decomposition of adsorbed AlH(hfac) to adsorbed AlH and adsorbed hfac on Cu(111), hfac: hexafluoroacetylacetonate
functional: optB88-vdW//rev-vdW-DF2
remark: this method puts whole depositions too far uphill
reaction energy (each species adsorbed separately): 1.82 eV

Ir in Fm-3m, cubic, isolated 5.12 nm thick (111) slab, 23-layer slab at 300 K, current in the [1-21] direction
functional: r²SCAN
remark: not checked against measurements
ballistic conductance per width: 111 G₀/nm
ballistic conductance per cross-sectional area: 1.68 ×10¹⁵ S/m²
ratio to the bulk's ballistic conductance per area: 0.845
ratio to the bulk's conductivity (at the same constant relaxation time): 0.756

amorphous In-Ga oxide (In:Ga = 1:2), O atom (bonded to 3 Ga at 1.86 to 1.91 Å), defect-free, quenched sample 3
functional: r²SCAN
remark: such values missed their lab check; a learned potential made the glass
quadrupole coupling C_Q of ¹⁷O: 4.39 MHz
field-gradient asymmetry η: 0.38

homogeneous gas-phase reaction in which SiH(CH3)2(N(CH3)2) exchanges a ligand with AlH3 to yield SiH2(CH3)(N(CH3)2) and AlH2(CH3)
functional: PW6B95-D3(BJ)//ωB97X-D3(BJ)
remark: not checked against measurements
reaction enthalpy at 298 K: 1.1 kJ/mol

Ta4N5 in I4/m, tetragonal, C bound to the N vacancy, the lowest of the inequivalent N sites, C coordinated by 5 Ta, vacancy formation included, C supplied by CH4 releasing H2, removed N to the pure element
functional: RPBE on rescaled r2SCAN geometries
remark: not checked against measurements
solution energy (without zero-point energy): 2.31 eV
solution energy (with zero-point energy from r2SCAN): 1.79 eV

B-Nb2O5, Cr_Nb defect
functional: HSE
remark: a charge may not be stable; this method missed its lab check on levels
classical barrier to nonradiative capture (electron capture at charge -1): 0.10 eV

TS geometry for migration of atomic oxygen into Ru(0001), Γ_O = 15.7 nm⁻² (9 atoms per cell), only the most weakly bound adatom displaced, between the most stable site 0–2.15 Å deep and the most stable site 2.15–4.3 Å deep
functional: rev-vdW-DF2
largest displacement of a host atom (in the cell, from all its O atoms together): 0.44 Å
strain energy of the host lattice (in the cell, from all its O atoms together): 4.17 eV

product complex of the gas-phase protolysis Rh(EtCp)(CO)2 + N2H4 → Rh(NH2NH)(CO)2 + EtCpH, singlet; EtCpH: 1-ethylcyclopentadiene
functional: ωB97X-D3(BJ)
Rh-C distance (bond that the reaction breaks): 3.61 Å
Rh-C Mayer bond order (bond that the reaction breaks): 0.00
H-N distance (bond that the reaction breaks): 4.02 Å
H-N Mayer bond order (bond that the reaction breaks): 0.00
Rh-N distance (bond that the reaction forms): 2.01 Å
Rh-N Mayer bond order (bond that the reaction forms): 1.23

Ge dangling bond (backed by three O) after F addition, near the GeO2/Ge(001) interface, distance from interface 2 into the amorphous GeO2: 3.6 Å
functional: r²SCAN
remark: one site in one model; a nearby site is lower; a lower state of another sort isn't counted; the site was built around H, so may be tight; a lower structure may be missing; not checked against measurements
binding energy (positive if bound) relative to a free F atom (charge 0 before and after): 5.23 eV
binding energy (positive if bound) relative to a free F atom (Fermi level at the VBM of Ge): 5.23 eV
binding energy (positive if bound) relative to a free F atom (Fermi level at mid-gap of Ge): 5.23 eV
binding energy (positive if bound) relative to a free F atom (Fermi level at the CBM of Ge): 5.23 eV

freestanding anatase-phase (I41/amd) TiO2 nanosheet with (100) faces and 8 cation layers, (2×1) cell, 4 NH3(ads)/72 Å² on each side
functional: one-shot HSE06 on r2SCAN+rVV10 orbitals and geometries
remark: not checked against measurements; sensitive to the arrangement of H; one-shot gaps come out too wide in this compound; the k-mesh can miss a band edge
electron affinity (from the bulk band edge, mean of both faces): 1.51 eV

OH⁻-induced rupture of the Si–Si bond in the model SiGe cluster SiF3-Si(SiH3)(GeH3)2 in water, associative pathway, 3 additional explicit waters, etchant concentration 1 mol/L
functional: LC-ωPBE-D3(BJ)/SMD//B3LYP-D4
remark: this method missed its lab check; the change with temperature is unreliable
log10 of the Eyring rate per bond in s⁻¹ (80 °C, 1 mol/L of etchant): 3.1

SiH3SiHSiH3 adsorbed on Si-terminated IrSi(011) (axes b < a < c) precovered with 2.5 CH2CHCH2 per nm², periodic surface cell of 1.57 square nanometres
functional: rev-vdW-DF2
remark: this method missed its lab check on clean surfaces; the layer rearranges into a higher form than its reference, and a lower one may exist; an adsorbate has partly split
formation energy (against SiH4(g) and H2(g)): -1.11 eV